DFT results

r2SCAN gives Sr3AuPO2 (space group Pbcm) a density of 5.51 g/cc, an E_hull (compound itself excluded from the hull) of 83 meV atom⁻¹ and an atomisation energy per atom of 4.62 eV/atom.

r²SCAN+U predicts that CoFe3In4O12 (space group P6_3/mmc) has a density of 6.25 g/cc and an E_hull (compound itself excluded from the hull) of 41 meV atom⁻¹.

r²SCAN+rVV10 gives Mn3RuGaSb5 (space group Cmmm) a density of 7.14 g/cc, an E_hull (compound itself excluded from the hull) of 199 meV atom⁻¹, an atomisation energy per atom of 3.48 eV/atom and a total DOS at the Fermi energy of 0.47 per eV per atom.

r²SCAN+rVV10 gives Ru3AlSb4 (space group Pm) a density of 8.73 g/cc, an E_hull (compound itself excluded from the hull) of 99 meV atom⁻¹, an atomisation energy per atom of 4.67 eV/atom and a total DOS at the Fermi energy of 0.28 per eV per atom.

r2SCAN predicts that Cr2W2N3 (space group P-3m1) has a density of 11.84 g/cc, an atomisation energy per atom of 5.90 eV/atom and a total DOS at the Fermi energy of 0.343 per eV per atom.

r²SCAN+rVV10 gives PtSnS2 (space group Pc) a density of 7.41 g/cc, an E_hull (compound itself excluded from the hull) of 203 meV atom⁻¹ and an atomisation energy per atom of 4.33 eV/atom.

r²SCAN+U predicts that BaCo2RuO5 (space group P1) has a density of 6.18 g/cc, an E_hull (compound itself excluded from the hull) of 52 meV atom⁻¹ and a total DOS at the Fermi energy of 0.12 per eV per atom.

r2SCAN predicts that CuZn2O3 (space group Pm) has a density of 5.88 g/cc, an E_hull (compound itself excluded from the hull) of 60 meV atom⁻¹ and an atomisation energy per atom of 3.85 eV/atom.

r²SCAN+rVV10 predicts that LiGeTe2 (space group P-1) has a density of 4.91 g/cc, an E_hull (compound itself excluded from the hull) of -7 meV atom⁻¹ and an atomisation energy per atom of 3.16 eV/atom. Measurements on LiGeTe2 (triclinic) find a density of 4.9 g/cm³ (X-ray density).

r²SCAN+rVV10 predicts that La2Mg2Te5 (space group P-4m2) has a density of 5.13 g/cc, an E_hull (compound itself excluded from the hull) of 31 meV atom⁻¹ and an atomisation energy per atom of 4.21 eV/atom.

r2SCAN gives Ti3O3N (space group Pm-3m) a density of 4.91 g/cc, an atomisation energy per atom of 6.73 eV/atom and a total DOS at the Fermi energy of 0.33 per eV per atom.

r²SCAN+U predicts that Cu5MnO4 (space group C2/m) has a density of 6.01 g/cc and an E_hull (compound itself excluded from the hull) of 53 meV atom⁻¹.

r²SCAN+rVV10 predicts that Ti9Rh7Bi8 (space group F-43m) has a density of 9.59 g/cc and an atomisation energy per atom of 4.87 eV/atom.

r²SCAN+rVV10 gives MnAlO3(OH) (space group Pm) a density of 4.40 g/cc, an E_hull (compound itself excluded from the hull) of 36 meV atom⁻¹ and an atomisation energy per atom of 5.30 eV/atom.

r2SCAN predicts that Ir4Ge3 (space group P2_1/m) has a density of 15.04 g/cc, an E_hull (compound itself excluded from the hull) of 36 meV atom⁻¹, an atomisation energy per atom of 5.98 eV/atom and a total DOS at the Fermi energy of 0.61 per eV per atom.

r2SCAN predicts that Mg7Al22O40 (space group Cm) has a density of 3.61 g/cc, an E_hull (compound itself excluded from the hull) of 41 meV atom⁻¹ and an atomisation energy per atom of 6.19 eV/atom.

r²SCAN+rVV10 predicts that Y2TaS5 (space group P-3) has a density of 4.65 g/cc, an E_hull (compound itself excluded from the hull) of 76 meV atom⁻¹, an atomisation energy per atom of 5.95 eV/atom and a total DOS at the Fermi energy of 0.43 per eV per atom.

r2SCAN gives Ti2V3S6 (space group R-3) a density of 4.00 g/cc, an E_hull (compound itself excluded from the hull) of 33 meV atom⁻¹ and an atomisation energy per atom of 5.18 eV/atom.

rev-vdW-DF2 gives PdSiS3 (space group Pmma) a density of 3.60 g/cc and an E_hull (compound itself excluded from the hull) of 63 meV atom⁻¹.

r2SCAN gives NiGa3O3 (space group Cm) a density of 6.75 g/cc, an E_hull (compound itself excluded from the hull) of 67 meV atom⁻¹, an atomisation energy per atom of 4.64 eV/atom and a total DOS at the Fermi energy of 0.13 per eV per atom.

r2SCAN gives Nb2VMn3 (space group R-3m) a density of 7.80 g/cc, an E_hull (compound itself excluded from the hull) of 24 meV atom⁻¹, an atomisation energy per atom of 4.61 eV/atom and a total DOS at the Fermi energy of 0.74 per eV per atom.

r²SCAN+rVV10 gives GeSbAsSe5 (space group Pnn2) a density of 5.07 g/cc, an E_hull (compound itself excluded from the hull) of 19 meV atom⁻¹ and an atomisation energy per atom of 3.15 eV/atom.

r2SCAN gives CoGa4 (space group I4/mmm) a density of 7.12 g/cc, an atomisation energy per atom of 3.30 eV/atom and a total DOS at the Fermi energy of 0.241 per eV per atom.

r²SCAN+rVV10 gives AgNiPS4 (space group P-1) a density of 3.88 g/cc, an E_hull (compound itself excluded from the hull) of 59 meV atom⁻¹ and an atomisation energy per atom of 3.73 eV/atom.

r2SCAN gives VFeRuGe (space group F-43m) a density of 9.06 g/cc, an E_hull (compound itself excluded from the hull) of 70 meV atom⁻¹, an atomisation energy per atom of 5.13 eV/atom and a total DOS at the Fermi energy of 0.37 per eV per atom.

r²SCAN+rVV10 predicts that Ge3MoSe6 (space group P1) has a density of 5.19 g/cc, an E_hull (compound itself excluded from the hull) of 22 meV atom⁻¹ and an atomisation energy per atom of 3.83 eV/atom.

r²SCAN+rVV10 gives GaSn2Sb (space group R-3m) a density of 7.02 g/cc, an E_hull (compound itself excluded from the hull) of 281 meV atom⁻¹, an atomisation energy per atom of 3.01 eV/atom and a total DOS at the Fermi energy of 0.50 per eV per atom.

r2SCAN predicts that GeBO3 (space group C2) has a density of 2.81 g/cc and an atomisation energy per atom of 5.71 eV/atom.

r2SCAN gives Ca2Y2O5 (space group Cmcm) a density of 4.41 g/cc, an E_hull (compound itself excluded from the hull) of 57 meV atom⁻¹ and an atomisation energy per atom of 6.48 eV/atom.

r²SCAN+rVV10 predicts that Ga2SiS5 (space group C2/m) has a density of 3.00 g/cc, an E_hull (compound itself excluded from the hull) of 40 meV atom⁻¹ and an atomisation energy per atom of 4.04 eV/atom.

r2SCAN gives ScAg2Sn (space group Cmcm) a density of 7.67 g/cc, an E_hull (compound itself excluded from the hull) of 65 meV atom⁻¹, an atomisation energy per atom of 3.57 eV/atom and a total DOS at the Fermi energy of 0.46 per eV per atom.

r2SCAN predicts that Co3Ni4 (space group Cmcm) has a density of 9.21 g/cc, an E_hull (compound itself excluded from the hull) of 5 meV atom⁻¹, an atomisation energy per atom of 4.70 eV/atom and a total DOS at the Fermi energy of 0.66 per eV per atom.